DFT results

With HSE06 hybrid DFT, we obtain for an O-for-F substitution (1-fold site) in palladium(IV) fluoride (PdF₄) [Fdd2] (3.12% O substitution) (remark: doubtful) a computed widest gap in the density of states around EF of 2.241 eV, a computed E_gap (HOMO-LUMO) of 2.241 eV, a total magnetic moment per cell of 1 Bohr magnetons and a maximum local spin moment of 0.886 Bohr magnetons.

Calculations on In₂Ca₃As₄ [C2/m] with MS1 yield an effective mass of electrons of 0.31 m_0.

With LDA+SOC, we obtain for Hf₄Cu₄Ge₂Si₂Bi₃Sb [Fmm2] a density of electronic states g(E) within roughly 0.4 eV on either side of the Fermi level of 0.274 states/eV per atom.

Calculations on LuB2C [Pbam] with r2SCAN meta-GGA yield a density of electronic states g(E) within roughly 0.4 eV on either side of the Fermi level of 0.169 states/eV per atom.

With DFT (PBEsol), we obtain for a (001)-oriented surface of AlGa₂InO₆ [C2/c] (10.4-Å-thick slab) an ionization potential of 6.71 eV.

With DFT (PBEsol), we obtain for AgTiZr [P4/nmm] (remark: without LO-TO splitting) a highest Γ-point phonon frequency of 273 cm⁻¹.

With DFT (PBEsol), we obtain for a neutral vacant Si site (site 1 of 6) in ordered Sn₀.₀₆₂₅Ge₀.₅₆₂₅Si₀.₃₇₅ [R3m] (48-atom cell, chemical potentials of the pure elements) (remark: doubtful) a formation enthalpy of 2.32 eV.

Calculations on RuLa₂Si [R3m] with DFT (PBEsol) yield a formation enthalpy of -0.50 eV/atom.

Calculations on V5Mo4Rh [P4/mmm] with MS-B86bl yield a density of electronic states g(E) within roughly 0.2 eV on either side of the Fermi level of 0.754 states/eV per atom.

With r2SCAN meta-GGA, we obtain for a neutral Mo-on-Nb antisite (site 2 of 4) in MoNb₇ [P4/mmm] (cell size N_atoms = 32) an average outward breathing displacement of the defect's nearest neighbours of -0.035 Å and a largest displacement of a host atom of 0.040 Å.

Calculations on a two-dimensional (2D) nanosheet of VSCl [C2/m] (thickness of 2 layers) with HSE06+D3(BJ) (remark: doubtful: this k-mesh is coarse for a metal) yield an ionization potential of 6.55 eV.

With MS0, we obtain for a Cd-for-Sb substitution (4-fold site) in AuPd₄La₂Sb₃ [C222] (1 out of 9) a density of electronic states g(E) within roughly 0.4 eV on either side of the Fermi level of 0.485 states/eV per atom.